Task: estimate the GGA-PBEsol result for Pd2AgZn [P4/mmm] (remark: doubtful).
Answer: mean Fermi velocity 9.697 10⁵ m/s

Task: estimate the r2SCAN+SOC result for CuAg3 [Pm-3m] (remark: doubtful).
Answer: mean Fermi velocity 10.37 10⁵ m/s

Q: What does r²SCAN give for CaGe [Cmcm] (+3% biaxial strain in the (001) plane) (remark: doubtful)?
A: The mean Fermi velocity is 3.888 10⁵ m/s.

Task: estimate the optB88-vdW result for YCuP2 [I-4m2] (remark: doubtful).
Answer: mean Fermi velocity 4.224 10⁵ m/s